First-principles data

| Crystal | Space group | System | Theory | Remark | Result |
|---|---|---|---|---|---|
| SrCa2F6 | I4/mmm | neutral F vacancy (10-fold site), 36-atom cell | r²SCAN | - | average displacement of first-nearest-neighbor atoms away from the defect site 0.002 Å; maximum atomic displacement in the host lattice 0.062 Å |
| Al$_{2}$GaPAs$_{2}$ | P3m1 | - | B3LYP | - | computed largest spacing between adjacent energy levels near the Fermi level 2.640 eV; computed E$_{LUMO}$ − E$_{HOMO}$ 2.640 eV |
| Ge2SiN4 | I-42d | B substituting for Ge, 1 in 8 | PBEsol | - | energy of substitution 0.27 eV |
| Al$_{2}$GaN$_{3}$ | P3m1 | under +2% of biaxial strain in the (0001) plane ({111} on the underlying cubic axes) | PBE | - | lattice parameter a 3.210 Å; c-axis lattice parameter 7.654 Å |
| In$_{4}$Te$_{3}$S | Pm | - | RPBE | doubtful: the gap is so narrow that the bands may be inverted | electron effective mass m* 0.13 mₑ |
| ThRu2B2 | Fddd | - | r²SCAN | - | lattice parameter a 6.525 Å; lattice constant b 9.021 Å; c-axis lattice parameter 10.10 Å |
| TiVWMoS8 | Pmm2 | - | LDA | - | computed E$_{gap}$ 0.00 eV |
| FeAlP2S6 | - | free-standing 2D crystal | PBEsol | - | IP 4.45 eV |